First-principles data

According to LDA, intermetallic CoPtNi2 [Pmmm, orthorhombic] has a net moment of 0.80 μB/atom. At the HSE level, CoZnO2 [P1] (on the lattice of MnZnO2) shows a net moment of 0.00 μB/atom. At the PBE+D3(BJ) level, MoReS3Te [P3m1, trigonal] (at 2 GPa) shows a net moment of 0.07 μB/atom. According to LAK, RuCoPtNi [Pmmm] (remark: not the ground state) has a net moment of 1.35 μB/atom. According to GGA-PBE, NiCr2Se4 (nickel chromium selenide) [Fd-3m, cubic] (+0.75% uniaxial deformation along [001]) (remark: doubtful) has a net moment of 0.63 μB/atom. According to r²SCAN, ZrVS4 (zirconium vanadium sulfide) [P-6m2, hexagonal] (-1% isotropic strain within the (0001) plane) has a net moment of 0.16 μB/atom. At the optB88-vdW level, MnZnO2 (manganese zinc oxide) [Pmc2_1, orthorhombic] (-2% isotropic strain within the (001) plane) shows a net moment of 1.25 μB/atom. At the r²SCAN level, intermetallic GdPtHgCd [F-43m, cubic] shows a net moment of 1.83 μB/atom. At the GGA-PBEsol level, VTa2NbS8 (vanadium tantalum niobium sulfide) [Pmmm, orthorhombic] (-1% isotropic strain within the (001) plane) shows a net moment of 0.06 μB/atom. At the WC level, CrTiNbN3 (chromium titanium niobium nitride) [P3m1, trigonal] shows a net moment of 0.37 μB/atom. At the GGA-PBE level, Ta6Cr3Mn3C2 [Imm2] shows a net moment of 0.20 μB/atom. According to GGA-PBEsol, Sr2TiMnO6 (strontium titanium manganese oxide) [P4/mmm, tetragonal] (constrained to the Ca2TiMnO6 lattice) has a net moment of 0.30 μB/atom.